According to PBEsol+U+V, Cs2Mn5O9 (P-3m1, No. 164) (element: Mn) has a mean U_LR of 7.83 eV, a metal–ligand Hubbard ⟨V⟩ (LR) of 1.32 eV and a fraction of d character at the top of the valence band in PBEsol+U+V of 17 %.
According to r²SCAN, NiPtSe2 (P42/m, No. 84) has a modulus of elasticity in shear of 37 GPa and an elastic modulus of 99 GPa.